DFT results

- monoclinic Au₂Ag₃Pd₅Mg₂ (Cm), at 2.5 GPa: DFT (r2SCAN) mean density of states in a window of roughly ±0.4 eV centred on EF 0.331 states/eV per atom
- monoclinic PtV₂Nb₂ (Cm): revTPSS mean density of states in a window of roughly ±0.4 eV centred on EF 1.153 states/eV per atom
- triclinic In₄Au₅AgSb₄ (P1̄), +0.5% biaxial strain in the (100) plane: DFT (r2SCAN) mean density of states in a window of roughly ±0.4 eV centred on EF 0.369 states/eV per atom, strain energy 0.343 meV/atom, ⟨σ∥⟩ (tension positive) 0.447 GPa
- MoSbO5 (C2/c), at 4 GPa: DFT (PBEsol) mean density of states in a window of roughly ±0.4 eV centred on EF 0.154 states/eV per atom
- Mo3VS8 (Pmm2): r²SCAN+rVV10 mean density of states in a window of roughly ±0.4 eV centred on EF 0.276 states/eV per atom
- cubic AlFe₄Co₈Si₃ (Pm3̄m): TASK mean density of states in a window of roughly ±0.4 eV centred on EF 0.176 states/eV per atom, near-EF spin polarization 68.06 %, maximum site-projected spin moment 3.146 μB
- AlWMo2Co12 (P-6m2): SCAN+rVV10 (remark: doubtful: a missing or small moment may come from starting with too little spin, or none) mean density of states in a window of roughly ±0.4 eV centred on EF 0.883 states/eV per atom
- cubic AlIrCo (F4̄3m), spins parallel: DFT (PBEsol) mean density of states in a window of roughly ±0.4 eV centred on EF 0.765 states/eV per atom, near-EF spin polarization -58.14 %, maximum site-projected spin moment 1.764 μB
- orthorhombic In₃AgAu₃Sb₂ (F222): vdW-DF-cx mean density of states in a window of roughly ±0.4 eV centred on EF 0.334 states/eV per atom
- U4ReOsAl6 (P-3m1): MS-B86bl mean density of states in a window of roughly ±0.4 eV centred on EF 1.467 states/eV per atom, near-EF spin polarization 50.92 %, maximum site-projected spin moment 2.117 μB
- Y2Ni6AlTl3 (C2/m), +1% biaxial strain in the (100) plane: vdW-DF-C09 mean density of states in a window of roughly ±0.4 eV centred on EF 0.883 states/eV per atom
- monoclinic SnCd₂Sr₃Ge (C2/c): DFT (r2SCAN) mean density of states in a window of roughly ±0.4 eV centred on EF 0.468 states/eV per atom, ΔE vs. Imm2 order -2.945 meV/atom
- rhombohedral Hf₃WSc₃N₈ (R3̄m): hybrid DFT (HSE06) mean density of states in a window of roughly ±0.4 eV centred on EF 0.227 states/eV per atom
- orthorhombic FeW₄MoTa₆ (Imm2): r²SCAN+rVV10 mean density of states in a window of roughly ±0.4 eV centred on EF 0.585 states/eV per atom
- MnCoNi14 (Amm2), -3.6% uniaxial strain along [010]: DFT (r2SCAN) mean density of states in a window of roughly ±0.4 eV centred on EF 1.036 states/eV per atom, near-EF spin polarization -71.87 %, maximum site-projected spin moment 3.478 μB, strain energy 14.15 meV/atom, uniaxial stress (+ tensile, − compressive) -12.31 GPa
- orthorhombic triiron boride (Pnma), +2% biaxial strain in the (010) plane, other dimensions held: DFT (r2SCAN) mean density of states in a window of roughly ±0.4 eV centred on EF 0.496 states/eV per atom, near-EF spin polarization -41.02 %, maximum site-projected spin moment 2.824 μB
- trigonal Pt₃NbS₃Se₅ (P3m1), +2.25% uniaxial strain along [0001]: HSE06+D3(BJ) mean density of states in a window of roughly ±0.4 eV centred on EF 0.231 states/eV per atom
- trigonal Hf₆NO (P3̄), +2% biaxial strain in the (0001) plane: DFT (r2SCAN) mean density of states in a window of roughly ±0.4 eV centred on EF 0.512 states/eV per atom, ⟨σ∥⟩ (tension positive) 5.738 GPa
- monoclinic Mn₂Gd₂O₇ (C2/m), -3.6% uniaxial strain along [100]: PBEsol+SOC mean density of states in a window of roughly ±0.4 eV centred on EF 0.329 states/eV per atom, maximum site-projected spin moment 6.779 μB, largest magnitude of the atomic orbital moment μL 0.023 μB
- orthorhombic SiGe₁₀C₃ (Imm2): DFT-LDA (remark: doubtful) mean density of states in a window of roughly ±0.4 eV centred on EF 0.148 states/eV per atom
- Ba4Mo2SO7 (C2/m): mBEEF mean density of states in a window of roughly ±0.4 eV centred on EF 0.391 states/eV per atom
- monoclinic Ga₆Zn₆Fe (C2/m): TPSS mean density of states in a window of roughly ±0.4 eV centred on EF 0.418 states/eV per atom, near-EF spin polarization -20.01 %, maximum site-projected spin moment 1.249 μB
- trigonal Zr₃HfP₄ (P3m1): vdW-DF mean density of states in a window of roughly ±0.4 eV centred on EF 0.315 states/eV per atom
- orthorhombic Al₆Ag₅ (Immm), at 1.5 GPa: MS0 mean density of states in a window of roughly ±0.4 eV centred on EF 0.302 states/eV per atom
- trigonal ZrPt₃TeSe₇ (P3m1), at 1 GPa: MN15-L mean density of states in a window of roughly ±0.4 eV centred on EF 0.257 states/eV per atom
- trigonal Sn₃V₂S₆Se₄ (P3m1): SCAN+rVV10 (remark: doubtful: the cells may differ in a second way, such as a distortion that only some of them made, so their differences needn't come from the stated change) mean density of states in a window of roughly ±0.4 eV centred on EF 0.315 states/eV per atom
- trigonal Sb₃Ga₃N₅As (P3m1), on the lattice of In3Ga3N5As: MS2 mean density of states in a window of roughly ±0.4 eV centred on EF 0.295 states/eV per atom
- triclinic Mo₄TaSe₁₀ (P1): GFN1-xTB (tight binding) mean density of states in a window of roughly ±0.4 eV centred on EF 0.620 states/eV per atom
- cubic Cu₃Fe₄YO₁₂ (Im3̄), spins tetrahedral: AM05 mean density of states in a window of roughly ±0.4 eV centred on EF 0.681 states/eV per atom, maximum site-projected spin moment 1.573 μB
- rhombohedral TaCr₃Cu₂S₈ (R3̄m), spins up-up-down: DFT (PBEsol) mean density of states in a window of roughly ±0.4 eV centred on EF 0.281 states/eV per atom, near-EF spin polarization 17.62 %, maximum site-projected spin moment 2.409 μB, total energy with respect to the solution started from parallel spins -1.015 meV per Cr atom
- tetragonal Ta₆ON₅ (I4/mmm): hybrid DFT (HSE06) mean density of states in a window of roughly ±0.4 eV centred on EF 0.394 states/eV per atom
- D022 VPt3 (I4/mmm), spins alternating (101) planes: TM mean density of states in a window of roughly ±0.4 eV centred on EF 0.971 states/eV per atom, maximum site-projected spin moment 0.000 μB [experiment: VPt3 (phase not stated): ordered moment = 1 μB (for V, 1.7 K, atomically ordered)]